1. V_O with 2 added H near the a-Al₂O₃/a-InGaZn₄O₇ interface, at a depth of 6.4 Å in amorphous InGaZn₄O₇ from interface 1: DFT (r2SCAN) (remark: one site in one model; shallow levels aren't counted; the passivant doesn't stay bonded at the defect; a nearby site is lower; a lower state of another sort isn't counted; includes a wider rearrangement of the stack) thermodynamically stable charge state with E_F at the valence band maximum of amorphous InGaZn₄O₇ 4 e, most stable charge state when E_F lies at the CBM of a-InGaZn₄O₇ 2 e
2. V_O with added S near the a-HfO₂/a-InGaZn₄O₇ interface, at a depth of 0.6 Å in amorphous InGaZn₄O₇ from interface 1: DFT (r2SCAN) (remark: one site in one model; shallow levels aren't counted; includes a wider rearrangement of the stack) thermodynamically stable charge state with E_F at the valence band maximum of amorphous InGaZn₄O₇ 2 e, most stable charge state when E_F lies at the CBM of a-InGaZn₄O₇ 0.00 e